DFT results

## the reaction Rh(cod)(Cp)* → Rh(cyclo[CH2CH2CHCHCH2CHCHCH])(Cp)* + H* on Rh(111) precovered with 7.6 O per nm², 1.57 nm² cell, cod: 1,5-cyclooctadiene
RPBE//rev-vdW-DF2 results
remark: the layer rearranges into a higher form than its reference, and a lower one may exist; the search may have missed a lower arrangement of the layer
ΔETS relative to the clean surface (gas-phase reference for both): -0.16 eV

## RuO4(a) → RuO3(a) + O(a) on the Ru(0001) surface with a preadsorbed oxygen density of 9.8 atoms/nm², 1.02 nm² cell
optB88-vdW//rev-vdW-DF2 results
remark: the same calculation in rev-vdW-DF2 missed its lab check on clean surfaces' barriers; the saddle has no imaginary mode on a rigid slab; the layer rearranges into a higher form than its reference, and a lower one may exist; it binds differently on the clean surface; the clean surface's value is doubtful
ΔETS relative to the clean surface (gas-phase reference for both): 2.41 eV

## MoF6* dissociation to MoF5* + F* on H/Mo(110) with 5.3 H atoms/nm², 1.12 nm² cell
optB88-vdW//rev-vdW-DF2 results
remark: the same calculation in rev-vdW-DF2 missed its lab check on clean surfaces' barriers; DFT didn't follow the whole path; the saddle is mainly another motion than the bond's breaking; the clean surface's value is doubtful; further bonds break past the saddle; it binds differently on the clean surface
ΔETS relative to the clean surface (gas-phase reference for both): -0.20 eV

## dissociation of adsorbed O2 into 2 adsorbed O atoms on Ir(111) at an EtCp coverage of 1.9 nm⁻², 1.61 nm² cell
optB88-vdW//rev-vdW-DF2 results
remark: the same calculation in rev-vdW-DF2 missed its lab check on clean surfaces' barriers; the clean surface's cell may differ in width
ΔETS relative to the clean surface (gas-phase reference for both): -0.13 eV

## the reaction MoBr* → Mo* + Br* on Si-terminated tetragonal MoSi2(112) precovered with 12.1 O per nm², 1.24 nm² cell
RPBE//rev-vdW-DF2 results
remark: the layer has a lower arrangement that the search missed; the surface itself rearranges; the layer rearranges into a higher form than its reference, and a lower one may exist; may include a further rebuilding of the surface
ΔETS relative to the clean surface (gas-phase reference for both): 0.98 eV

## the reaction ScI* → Sc* + I* on Al/Sc-terminated Al3Sc(111) precovered with 13.8 Al per nm², 1.16 nm² cell
optB88-vdW//rev-vdW-DF2 results
remark: the same calculation in rev-vdW-DF2 missed its lab check on clean surfaces' barriers; the saddle has no imaginary mode on a rigid slab; the clean surface's value is doubtful
ΔETS relative to the clean surface (gas-phase reference for both): 0.64 eV

## reaction Ni(tmeda)Cl2* → Ni(CH3N(CH2)CH2CH2N(CH3)CH3)Cl2* + H* on Al/Ni-terminated NiAl(110) precovered with 12.2 Al per nm², 1.64 nm² cell, tmeda: tetramethylethylenediamine
rev-vdW-DF2 results
remark: this method missed its lab check on clean surfaces' barriers; only an estimate, as no saddle converged; it binds differently on the clean surface
ΔETS relative to the clean surface (gas-phase reference for both): -0.96 eV

## reaction Co(tmeda)Cl* → CoCl* + tmeda* on Co/Si-terminated CoSi(100) precovered with 15.4 Si per nm², 1.56 nm² cell, tmeda: tetramethylethylenediamine
rev-vdW-DF2 results
remark: this method missed its lab check on clean surfaces' barriers; the saddle has no imaginary mode on a rigid slab; the surface itself rearranges; the layer is metastable; a lower path, on which other bonds change too, may exist; DFT didn't follow the whole path; the saddle is mainly another motion than the bond's breaking; it binds differently on the clean surface; the clean surface's cell may differ in width
ΔETS relative to the clean surface (gas-phase reference for both): 0.59 eV

## reaction Cu(acac)2* → Cu(CH3C(O)CHC(CH2)O)(acac)* + H* on Al-terminated θ-CuAl2(001) precovered with 15.9 Al per nm², 1.83 nm² cell, acac: acetylacetonate
optB88-vdW//rev-vdW-DF2 results
remark: the same calculation in rev-vdW-DF2 missed its lab check on clean surfaces' barriers; the clean surface was searched harder than the layer
ΔETS relative to the clean surface (gas-phase reference for both): 0.56 eV